hexagonal Ag<sub>6</sub>Sr<sub>2</sub>Ba (space group P6/mmm); HSE12; electronic density of states near the Fermi level (within about 0.4 eV) 0.332 states/eV per atom
Ta2V3Co (space group R-3m), neutral N interstitial, 24-atom cell; r2SCAN meta-GGA; electronic density of states near the Fermi level (within about 0.4 eV) 0.955 states/eV per atom
monoclinic CuSc<sub>4</sub>Te (space group P2<sub>1</sub>/m), I atom occupying a Te lattice site, 1 out of 4; optB88-vdW; electronic density of states near the Fermi level (within about 0.4 eV) 1.144 states/eV per atom
orthorhombic Sn<sub>2</sub>AuCu<sub>4</sub>Ag (space group Amm2); HSE06 hybrid DFT; electronic density of states near the Fermi level (within about 0.4 eV) 0.215 states/eV per atom
tetragonal YSi<sub>2</sub>, Zr atom occupying an Y lattice site, 1 out of 10; AM05; electronic density of states near the Fermi level (within about 0.4 eV) 0.442 states/eV per atom
tetragonal InCa<sub>5</sub> (space group P4/mmm), neutral In self-interstitial, supercell of 24 atoms; OFR2; electronic density of states near the Fermi level (within about 0.4 eV) 0.920 states/eV per atom
hexagonal VTaSi (space group P-62m), neutral Si on the vanadium site, supercell of 27 atoms; GGA-PBEsol; electronic density of states near the Fermi level (within about 0.4 eV) 0.747 states/eV per atom; total magnetization of the cell 0.000 μB; largest local magnetic moment (spin contribution) 0.000 μB
Cu (space group C2/m), Fe substituting for Cu (site 1 of 2), 1 in 27; HSE06 hybrid DFT; electronic density of states near the Fermi level (within about 0.4 eV) 0.238 states/eV per atom; spin polarization ratio near the Fermi energy -7.59 %; total magnetization of the cell 2.831 μB; largest local magnetic moment (spin contribution) 3.054 μB
B33 PtHf, neutral Pt on the Hf site, supercell of 24 atoms; GGA-PBEsol; electronic density of states near the Fermi level (within about 0.4 eV) 0.529 states/eV per atom
tetragonal SnIn<sub>3</sub>Sc<sub>12</sub> (space group P4/mmm), Cd atom occupying an In lattice site (site 1 of 2), 1 out of 6; DFT-LDA; electronic density of states near the Fermi level (within about 0.4 eV) 1.500 states/eV per atom
trigonal NbTaN (space group P-3m1); HSE06 hybrid DFT; electronic density of states near the Fermi level (within about 0.4 eV) 0.327 states/eV per atom
cubic Co<sub>2</sub>W (space group Fd-3m); HISS; electronic density of states near the Fermi level (within about 0.4 eV) 0.337 states/eV per atom; spin polarization ratio near the Fermi energy 23.18 %; largest local magnetic moment (spin contribution) 2.112 μB
SrAu10Al2 (space group P-1); GGA-PBEsol; electronic density of states near the Fermi level (within about 0.4 eV) 0.280 states/eV per atom
Zr5GeSb3 (space group P63/mcm); r²SCAN+D3(BJ)-ATM; electronic density of states near the Fermi level (within about 0.4 eV) 0.445 states/eV per atom
cubic PtPS (space group P2<sub>1</sub>3), Cl atom occupying a S lattice site, 1 out of 16; HSE06 hybrid DFT; electronic density of states near the Fermi level (within about 0.4 eV) 0.345 states/eV per atom
hexagonal InPdU (space group P-62m); GGA-PBEsol; electronic density of states near the Fermi level (within about 0.4 eV) 2.234 states/eV per atom; spin polarization ratio near the Fermi energy 72.68 %; largest local magnetic moment (spin contribution) 2.039 μB; vs measured: ordered moment = 1.5 μB (ZrNiAl type, single crystal, for U, square-up +-++- structure below 8.5 K, neutron diffraction)
tetragonal Ga<sub>2</sub>CoMn (space group P4/mmm), neutral Co monovacancy, supercell of 32 atoms; r2SCAN meta-GGA (remark: doubtful); electronic density of states near the Fermi level (within about 0.4 eV) 0.522 states/eV per atom; spin polarization ratio near the Fermi energy -13.12 %; total magnetization of the cell 21.83 μB; largest local magnetic moment (spin contribution) 3.450 μB
tetragonal Ti<sub>2</sub>LaBaO<sub>5</sub> (space group P4/mmm), neutral La self-interstitial, supercell of 36 atoms; GGA-PBEsol; electronic density of states near the Fermi level (within about 0.4 eV) 0.377 states/eV per atom
monoclinic Al<sub>6</sub>CuTi<sub>7</sub> (space group P2/m), neutral Ti monovacancy (site 2 of 4), supercell of 28 atoms; HSE06 hybrid DFT; electronic density of states near the Fermi level (within about 0.4 eV) 0.625 states/eV per atom
cubic AgPdY<sub>2</sub> (space group Fm-3m); r²SCAN+rVV10; electronic density of states near the Fermi level (within about 0.4 eV) 0.642 states/eV per atom
tetragonal InCuAuPt (space group I-4m2); DFT-LDA; electronic density of states near the Fermi level (within about 0.4 eV) 0.312 states/eV per atom
tetragonal NiLaGe<sub>3</sub> (space group I4mm), Sb atom occupying a Ge lattice site (5-fold site), 1 out of 15; HSE06 hybrid DFT; electronic density of states near the Fermi level (within about 0.4 eV) 0.215 states/eV per atom
orthorhombic Al<sub>4</sub>Co<sub>2</sub>Ru<sub>3</sub>Ta (space group Amm2), neutral Co monovacancy (next to 8 Al, 4 Co and 2 Ru), supercell of 40 atoms; r2SCAN meta-GGA (remark: doubtful); electronic density of states near the Fermi level (within about 0.4 eV) 0.330 states/eV per atom; spin polarization ratio near the Fermi energy 8.46 %; total magnetization of the cell 1.414 μB; largest local magnetic moment (spin contribution) 0.959 μB
ZrTi3Sb2P2 (space group P3m1), neutral Sb-on-P antisite (next to 6 Ti), 32-atom cell; GGA-PBEsol; electronic density of states near the Fermi level (within about 0.4 eV) 0.427 states/eV per atom